YLuSc$_{2}$O$_{6}$ in #164; HSE06 hybrid DFT; unit-cell edge length a: 3.541 Å; cell length c: 12.31 Å; mass density: 5.588 g/cm3; average nearest-neighbor distance: 2.100 Å
CrCoTe in Cmcm, at 4 GPa; rVV10; unit-cell edge length a: 3.710 Å; lattice parameter b: 15.90 Å; cell length c: 3.578 Å; mass density: 7.506 g/cm3; average nearest-neighbor distance: 2.410 Å; ⟨d$_{NN}$⟩ (Co site, 10-fold coordination): 2.512 Å